Simulation summary

## ordered Mn2Ga0.5Al0.5B2 (C2/m, no. 12), (010)-plane biaxial strain: +1%
GGA-PBE results
lattice constant a: 5.850 Å
b lattice parameter: 5.655 Å
c-axis lattice parameter: 5.842 Å
density: 6.385 g/cc
mean NN distance: 2.022 Å
minimum distance from Ga to its nearest neighbors: 2.361 Å

## ScNbO4 (Cmmm, no. 65)
GGA-PBE results
volume per atom: 12.1 Å3/atom

## MoTi2Al (Fm-3m, no. 225)
LDA results
second-order elastic constant C44: 48.37 GPa
VRH Poisson's ratio: 0.376
longitudinal wave velocity of the polycrystalline aggregate: 6.191 km/s
vt (polycrystal): 2.763 km/s
Debye temperature ΘD from the average sound velocity: 375.2 K

## Y2HfGeO7 (Cm, no. 8), at p = 10 GPa
GGA-PBE results
volume per atom: 11.8 Å3/atom